First-principles data

Formula & System & Functional & ⟨d(O-Ru)⟩ to the surface before the kick [Å] & net atomic charge from Bader analysis of the O atom about to be kicked [e] & Mean Bader charge ⟨q_Ru⟩ of its bonding partners before the recoil [e] \\
\hline
initially clean Ru(0001) with 15.9 O atoms added per nm² & recoil ejection of O from the surface, O recoil perpendicular to and away from the surface, outermost site, 3 O–Ru surface bonds, cell area 0.76 nm², 0 K & r2SCAN meta-GGA & 1.97 & -0.70 & 0.69 \\